crystal, space group, case, theory, remark, result
O vacancy near the interface of orthorhombic Hf0.5Zr0.5O2(100) on amorphous SiO2, -, "0.6 Å into the amorphous SiO2 from interface 1, total charge +2, reaction: H in the O vacancy + H on a nearby anion → the vacancy + H2", r2SCAN + transition-state theory with a kT/h prefactor, "one path at one site in one model; more than one step, with one saddle converged; not checked against measurements", log10 of the forward rate constant (s⁻¹) from the ZPE-corrected barrier at 125 °C -12.8; log10 of the forward rate constant (s⁻¹) from the ZPE-corrected barrier at 400 °C -2.0
"clean Si(001)-2×1, with its top layer of As", -, "neutral Pb atom on Si's site, 2.36 nm² cell", rev-vdW-DF2//r2SCAN+rVV10, r2SCAN+rVV10 missed its lab check; includes a rearrangement of the surface, "ΔE_seg (L9 → L3, sub-dimer-row site), <0 favourable 0.28 eV"
lone rhenium atom on a free-standing one-layer GaS membrane with one missing S atom in the top face, -, -, r2SCAN+rVV10, "not checked against measurements; the top is a crossing of two electronic states; a trap on the path costs more to leave; from below, a trap on the path costs more to leave; the highest hop lies on one face, not in the crossing; leaving the opening costs more", "ΔE‡ for downward passage through the sheet, relative to the landing site on the upper face 3.51 eV; permeation barrier through the sheet from the lower side, relative to the adsorption site where the atom lands 0.58 eV"
monoclinic HfO2, P2_1/c, "Mg_Hf–Ti_Hf center, net spin 1 μB at charge -1 and 0 μB at charge -2", HSE06, one charge is never the lowest (negative U); such energies were too low in their lab check, "photon energy of vertical emission on electron capture at charge -1, if radiative 3.27 eV"
diamond-cubic Ge, Fd-3m, "Mg_Ge center, at the measured lattice, charge -1, spin 1/2, about Cs symmetry, nucleus: Mg with 4 Ge at 2.51 to 2.57 Å, part of the defect, 2.57 Å from the atom with the most spin", HSE06, not fully relaxed; probably depends on the cell's size; sensitive to the k-mesh; the isotropic part lacks core polarization, smallest-magnitude principal value of the ²⁵Mg hyperfine tensor -2.73 MHz; ²⁵Mg principal hyperfine coupling constant of intermediate magnitude 3.98 MHz; ²⁵Mg principal hyperfine coupling constant of largest magnitude 4.00 MHz
O dangling bond (backed by two Hf) with F in place of the O near the interface of amorphous HfO2 on monolayer MoS2, -, 1.4 Å into the amorphous HfO2 from interface 2, HSE06+D3(BJ), one site in one model; shallow levels aren't counted, lowest-energy charge state throughout the monolayer MoS2 gap 0.00 e
BN, P6_3mc, "wurtzite structure, in tension along [10-10], other stresses relaxed", HSE06 on r2SCAN geometries, the same calculation in r2SCAN missed its lab check, "ideal strength in tension, estimated at the strain where the r2SCAN stress peaks 74.7 GPa"
Ga-Zn-O in the amorphous phase (Ga:Zn at. ratio 2:1), -, "O atom (bonded to 3 Ga; 3.01 Å from the defect) at an O vacancy (charge 0; the missing O was bonded to 2 Ga and 1 Zn; nearest metals Ga at 1.5 Å, Ga at 1.5 Å, Zn at 2.3 Å, Ga at 2.9 Å and Ga at 3.3 Å)", r2SCAN, such values missed their lab check; a learned potential made the glass, NQCC C_Q for ¹⁷O 5.77 MHz; EFG tensor asymmetry 0.27
Ga2O3 in the amorphous phase, -, "O atom (bonded to 3 Ga; 3.10 Å from the defect) at an O vacancy (charge +2; the missing O was bonded to 3 Ga; nearest metals Ga at 2.0 Å, Ga at 2.2 Å, Ga at 2.6 Å, Ga at 3.1 Å and Ga at 3.4 Å)", r2SCAN, "not checked against measurements; a learned potential made the glass; without the cell's charged background, about 0.2 eV higher per unit of positive charge; with the core hole its sign may differ", initial-state contribution to the O 1s binding energy shift from the average over O atoms in the defect-free film 0.65 eV; initial-state chemical shift of the O 1s XPS binding energy from the same atom's defect-free value 0.33 eV
reaction 1/4 ZrSi2(s) + SiH3Cl(g) → 3/2 Si(s) + 1/4 ZrCl4(g) + 3/2 H2(g), -, -, r2SCAN+rVV10//rev-vdW-DF2, "this method missed its lab check, putting depositions too far uphill", ΔE_rxn (electronic) -0.33 eV; Gibbs free energy of reaction at 200 °C and 1 bar partial pressure of each gas -0.69 eV; Gibbs free energy of reaction at 300 °C and 1 bar partial pressure of each gas -0.75 eV; Gibbs free energy of reaction at 400 °C and 1 bar partial pressure of each gas -0.82 eV
F occupying the oxygen site in amorphous 1:1:2 In-Ga-Zn oxide, -, "at an O site originally bonded to Zn at 1.94 Å, Zn at 2.00 Å, In at 2.12 Å, Ga at 2.14 Å", DD-PBE0, a learned potential made the glass; not checked against measurements; one site in one model; includes a lasting rearrangement of the glass, "Fermi level, counted upwards from the conduction band minimum, at which the ion takes two electrons and parts into a neutral O vacancy and a distant ion (charge +1) -0.13 eV"
decomposition of AlI3* to AlI2* + I* over Al/Ni-terminated NiAl(110) in the presence of coadsorbed CO (8.5 nm⁻²), -, 0.94 nm² cell, rev-vdW-DF2, -, "Al–I distance in the transition state, breaking bond 3.48 Å; magnitude of the imaginary vibrational wavenumber at the saddle point, slab kept rigid 10 cm-1; q_Bader(ads) at the TS 0.37 e; E_ZPE(TS) − E_ZPE(IS) 0.00 eV"
SiH2I adsorbed on Si-terminated tetragonal WSi2(112) precovered with 12.9 O per nm², -, 1.24 nm² cell, rev-vdW-DF2, this method missed its lab check on clean surfaces; the surface itself rearranges; may include a further rebuilding of the surface, "formation energy taking SiH4(g), HI(g) and H2(g) as reference states -1.16 eV"
SiO2, P3121, "cleavage on the (01-12) plane, α-quartz structure", r2SCAN, "this method missed its lab check; a lower magnetic state may have been missed; may depend on the slab's thickness; the slab may have begun to change phase, so it may depend on the thickness; the clean faces are a reconstruction, which may need heat to form; the indices depend on the axes' setting, which may be turned 180° about c from the usual one; leaves out plastic flow and lattice trapping", minimum Griffith mode-I fracture toughness over crack-front directions 0.51 MPa m^0.5; maximum Griffith mode-I fracture toughness over crack-front directions 0.54 MPa m^0.5
Ga-Zn-O in the amorphous phase (Ga:Zn at. ratio 1:5), -, "O atom (bonded to 1 Ga and 2 Zn; to 2 Ga and 2 Zn without the defect; 3.96 Å from the defect) at interstitial H (charge +1; as a hydroxyl; nearest metals Zn at 2.4 Å, Ga at 2.5 Å, Zn at 2.6 Å, Zn at 2.6 Å and Zn at 2.8 Å)", r2SCAN, such values missed their lab check; a learned potential made the glass; includes a lasting rearrangement of the glass, NQCC C_Q for ¹⁷O -2.23 MHz; EFG tensor asymmetry 0.71
the aqueous cleavage of the Si-O bond of SiH(SiH3)2-OH (a cluster model of silicon) by F⁻, -, "3 further explicit waters, etchant at 1 mol/L, associative path", r2SCAN-D4/SMD//B3LYP-D4, "this method missed its lab check; in ωB97M-V/SMD it lies below a neighboring minimum, so is no barrier from that side", Gibbs free energy of TS2 (Si–O bond cleavage with 2 H transfers) relative to the separated reactants at 25 °C 73.4 kJ mol⁻¹
Si3Ge (P-4m2) with As on 0.521% of the Si sites (1.9×10²⁰ cm⁻³), -, "ordered alloy, periodic array of neutral dopants, site beside 2 Si and 2 Ge, at the undoped r2SCAN lattice, site symmetry mm2, no spin-orbit coupling", LAK on r2SCAN geometries, "the same calculation in HSE06 missed its lab check; another form is close in energy, and other methods may prefer it; the sampled k-points may miss some valleys", optical effective mass of the undoped host with the same number of electrons added in a jellium background 0.444 m_e; intraband plasma frequency of the pure host at equal electron doping with a homogeneous neutralizing background 0.765 eV
wurtzite AlN, P6_3mc, "Zn_Al–Zr_Al center, charge +1, spin 1/2, about Cs symmetry, nucleus: Al with 4 N at 1.87 to 1.90 Å, 1.9 Å from the atom with the most spin", HSE06, the isotropic part lacks core polarization, ²⁷Al principal hyperfine constant A_ii (smallest in magnitude) -22.3 MHz; principal ²⁷Al hyperfine coupling of second-largest magnitude -25.1 MHz; largest-magnitude principal value of the ²⁷Al hyperfine tensor -25.8 MHz
the aqueous half-reaction [CrF3(H2O)3] + e⁻ ⇌ [CrF3(H2O)2]⁻ + H2O, -, -, ωB97M-V/SMD//B3LYP-D4 with 12 explicit outer waters, the method's mean absolute error on like measurements is 0.19 V, standard reduction potential vs. SHE -0.77 V
wurtzite ZnO, P6_3mc, "Co_Zn center, net spin 4 μB at charge +1 and 3 μB at charge 0", r2SCAN, from an extrapolated curve; such values missed their lab check, "ΔE_rel at q = +1, initial geometry q = 0 0.65 eV; S (q = +1, from the q = 0 geometry) 11"
"SnSSe on SnSe2 with the Se plane at the interface (Se-Sn-S upward), AbC BcA stacking", -, "sites lettered from the bottom, anions in capitals, strained to a common lattice", rev-vdW-DF2, not checked against measurements, electrostatic potential jump from the vacuum below to the vacuum above -332.1 mV; in-plane rigid-layer mode frequency 12.8 cm-1; LB mode frequency (rigid-layer approximation) 26.7 cm-1
"amorphous mixed oxide of indium, gallium and zinc in the atomic proportions 2:3:1", -, "Ga atom (bonded to 4 O; to 5 O without the defect; 3.83 Å from the defect) at an O vacancy (charge +2; the missing O was bonded to 1 In, 1 Ga and 1 Zn; nearest metals Zn at 1.7 Å, Ga at 1.9 Å, In at 2.3 Å, Ga at 3.5 Å and Ga at 3.8 Å)", r2SCAN, "not checked against measurements; a learned potential made the glass; without the cell's charged background, about 0.2 eV higher per unit of positive charge; with the core hole its sign may differ", initial-state contribution to the Ga 1s binding energy shift from the average over Ga atoms in the defect-free film 0.44 eV; initial-state chemical shift of the Ga 1s XPS binding energy from the same atom's defect-free value 0.55 eV
the reactant complex of the gas-phase protolysis Mo((CH3)3CN)2Cl2 + HCOOH → Mo((CH3)3CN)2(HCOO)Cl + HCl, -, singlet, ωB97X-D3(BJ), -, H-Cl internuclear distance for the bond formed in going from reactants to products 2.07 Å; Mayer bond order (MBO) of the H–Cl bond created during the reaction 0.14
wurtzite GaN, P63mc, "Li on Ga's site next to interstitial Li, in its lowest form at each charge", DD-r2SCAN, not checked against measurements, "lowest of the three principal elastic dipole components, charge -1, Fermi level pinned to the VBM (positive = lattice dilation) 3.8 eV; second-largest principal value of the elastic dipole tensor P_ij at q = -1 with the Fermi level at the valence band edge (positive sign for expansion) 4.4 eV; highest principal component of the elastic dipole tensor, P_max (charge state -1, Fermi level at the valence band maximum, positive for expansion of the host) 6.9 eV"
"the aqueous oxidation of the Si-Ge bond of Si(OH)2-Ge on an edge of a ten-atom cage cut from silicon and capped with H, as on a (100) face, with Si elsewhere (a cluster model of SiGe) by HO2⁻", -, "3 further explicit waters, etchant at 1 mol/L, multistep oxidation", B3LYP-D4/C-PCM, this method missed its lab check; ωB97M-V's barriers for Ge and SiGe are far above those from measured etch rates, free energy difference at 25 °C between the two points that fix the ωB97M-V barrier (upper minus lower) 52.2 kJ mol⁻¹
the reaction chd* → cyclo[CH2CHCHCHCHCH]* + H* on Ru(0001) precovered with 1.9 (Cp) per nm², -, "1.59 nm² cell, chd: 1,3-cyclohexadiene", harmonic transition-state theory on rev-vdW-DF2, "this method missed its lab check on clean surfaces' barriers; may be too fast, as any rise to the separated fragments isn't counted", base-10 logarithm of the forward reaction rate constant in s⁻¹ at 200 °C 13.0; base-10 logarithm of the forward reaction rate constant in s⁻¹ at 300 °C 13.0; base-10 logarithm of the forward reaction rate constant in s⁻¹ at 400 °C 13.0
near-interface indium dangling bond (backed by two phosphorus atoms and one oxygen atom) in a stack of HfO2 on indium-terminated InP(001), -, "0.9 Å into the InP from interface 2, the lower cation-terminated (001) face of InP against HfO2, total charge +1, reaction: In-H → bare In + H in a nearby bond", r2SCAN, "one path at one site in one model; more than one step, with one saddle converged; not checked against measurements", ΔE_TS vs. neutral passivated site and a hole at the InP valence band maximum 0.35 eV
gaseous MoO2(NH2)(iPr-amd)⁻, -, "doublet, anion of: amido(N,N'-diisopropylacetamidinato)dioxomolybdenum", ωB97X-D3(BJ), -, "Hirshfeld charge of the molybdenum atom 0.74 e; Hirshfeld net atomic charge on each oxygen -0.49 e; net Hirshfeld charge on the amido (NH2) group -0.28 e; Hirshfeld charge on the N,N'-diisopropylacetamidinato ligand -0.48 e; Hirshfeld spin population on the Mo atom 0.78; Hirshfeld spin population per O atom 0.05"
TaB2, P6/mmm, "Si diffusion by exchange with a vacancy, on Ta's site, paired with a vacancy of Ta", r2SCAN, this method missed its lab check; the ideal crystal is unstable in this method; an upper bound, diffusion activation energy at constant vacancy concentration 3.66 eV
cubic BAs, -, "Va_B–H_i center, charge -2, nearly C3v symmetry, local vibrational mode: the only one, mainly a stretch of As-H", r2SCAN, the structure may be metastable in r2SCAN; may depend on the cell's size and k-points, Δω_harm (H→D at the defect) -580.7 cm-1; harmonic isotopic frequency ratio ω_H/ω_D (D substituted for the H atom of the defect) 1.404
cleavage of CH3NH2* into CH2NH2* and H* on Al/Cu-terminated η2-CuAl(001) (setting with b shortest and a longest), -, -, RPBE//rev-vdW-DF2, -, "transition-state energy relative to the adsorbed reactant 1.64 eV; E_a,app (from the gas-phase reactant) 0.84 eV"
H2O2 oxidation of the Si–H bond of the Si model cluster SiH(SiH3)(OH)–H in water, -, "3 further explicit waters, etchant at 1 mol/L, multistep oxidation", PBE0-D3(BJ)/SMD//B3LYP-D4, this method missed its lab check, "effective activation Gibbs energy at 25 °C (maximum rise above the lowest preceding minimum, reactants included) 102.1 kJ mol⁻¹; log10(k_Eyring/s⁻¹) per bond at 25 °C with 1 mol/L etchant -5.1"